Computed values

r²SCAN gives Ag2As2CsK3 [Pm, #6] an electron band mass of 0.32 m0.

PBEsol+U gives Cs2TlVSe4 [I-42m] an electron band mass of 1.35 m0.

r²SCAN predicts that CdK2P2Zn [P-6m2, #187] has an electron band mass of 0.11 m0.

GLLB-SC gives C6Si5Sn [P3m1, #156] an electron band mass of 0.50 m0.

GGA-PBEsol predicts that Be3Se5TeZn3 [P3m1, #156] has an electron band mass of 0.16 m0.

HSE predicts that SeSr6Te5 [C2/m, #12] (remark: doubtful) has an electron band mass of 0.35 m0.

MS1 gives Cd2PbS2Se [Cm, #8] an electron band mass of 0.48 m0.

rSCAN gives AuBa2P [Fm-3m, #225] an electron band mass of 0.17 m0.

TASK predicts that Ba2SrCaTe4 [Cmmm] (remark: doubtful) has an electron band mass of 0.38 m0.

GGA-PBEsol gives RbRhTe2 [R-3m] an electron band mass of 0.18 m0.

r²SCAN predicts that AgAlO8Te2 [C2/m, #12] has an electron band mass of 0.40 m0.

AK13 gives BeCd3S2Te2 [R3m, #160] an electron band mass of 0.27 m0.